DFT results

Calculations on Pd7Ga3 (C2/m) with r²SCAN+D3(BJ)-ATM yield a density of states within about 0.2 eV of the Fermi level of 0.273 states/eV per atom. With DFT-LDA, we obtain for WNb2 (P-3m1) (+1% biaxial strain in the (0001) plane) a density of states within about 0.2 eV of the Fermi level of 0.919 states/eV per atom, an energy relative to the unstrained cell of 2.422 meV/atom and a mean in-plane stress, positive in tension of 2.453 GPa. With GGA-PBE, we obtain for Pd5PbGa (R3m) a density of states within about 0.2 eV of the Fermi level of 0.500 states/eV per atom. Calculations on RhPd (P4/mmm) (-3.6% [110] uniaxial strain, lateral dimensions fixed) with GGA-PBEsol yield a density of states within about 0.2 eV of the Fermi level of 1.723 states/eV per atom, a mean Fermi velocity of 3.638 10⁵ m/s, an energy relative to the unstrained cell of 21.99 meV/atom and a uniaxial stress, positive in tension of -14.09 GPa. With DFT-LDA, we obtain for CoNiSi2Sb2 (R3m) (on the lattice of CoNiSi2As2) a density of states within about 0.2 eV of the Fermi level of 0.391 states/eV per atom. Calculations on VWN2 (Imm2) (uniaxial [001] strain of +1.6%) with GGA-PBEsol yield a density of states within about 0.2 eV of the Fermi level of 0.530 states/eV per atom and a mean Fermi velocity of 3.800 10⁵ m/s. With DFT-LDA, we obtain for HfTiW2Mo2 (Imm2) (using the HfZrW2Mo2 cell parameters) a density of states within about 0.2 eV of the Fermi level of 0.509 states/eV per atom. With revTPSS, we obtain for IrRhAl2 (P4/mmm) (-1% biaxial strain in the (001) plane) a density of states within about 0.2 eV of the Fermi level of 0.317 states/eV per atom, a mean Fermi velocity of 4.170 10⁵ m/s, an energy relative to the unstrained cell of 3.011 meV/atom and a mean in-plane stress, positive in tension of -3.339 GPa. With r²SCAN, we obtain for NbWTaSi6 (I4mm) a density of states within about 0.2 eV of the Fermi level of 0.214 states/eV per atom. With WC, we obtain for TiZrN2 (P-6m2) a density of states within about 0.2 eV of the Fermi level of 0.294 states/eV per atom and a mean Fermi velocity of 4.806 10⁵ m/s. With DFT-LDA, we obtain for Pd2Si (Fm-3m) (+1% biaxial strain in the (001) plane) a density of states within about 0.2 eV of the Fermi level of 0.485 states/eV per atom and a mean Fermi velocity of 6.407 10⁵ m/s. Calculations on MnRu2Si (Fm-3m) (using the MnCo2Si cell parameters) with GGA-PBE yield a density of states within about 0.2 eV of the Fermi level of 0.519 states/eV per atom, a mean Fermi velocity of 3.514 10⁵ m/s, a spin polarisation near the Fermi level of 81.18 % and a largest spin moment on one atom of 2.526 μB. With SCAN, we obtain for Pt4Pd (R-3m) (+1.6% biaxial strain in (0001), no Poisson relaxation) a density of states within about 0.2 eV of the Fermi level of 1.794 states/eV per atom. With GGA-PBEsol, we obtain for B2 AgLa (+2% biaxial strain in (001), no Poisson relaxation) a density of states within about 0.2 eV of the Fermi level of 1.082 states/eV per atom and a mean Fermi velocity of 4.348 10⁵ m/s. With GGA-PBE, we obtain for LaSb2As3 (P-6m2) (+1.5% biaxial strain in (10-10), no Poisson relaxation) a density of states within about 0.2 eV of the Fermi level of 0.323 states/eV per atom, an energy relative to the unstrained cell of 5.135 meV/atom and a mean in-plane stress, positive in tension of 2.046 GPa. Calculations on BaPbZrRuO6 (P4mm) with GGA-PBE yield a density of states within about 0.2 eV of the Fermi level of 0.317 states/eV per atom, a spin polarisation near the Fermi level of -81.16 % and a largest spin moment on one atom of 1.481 μB.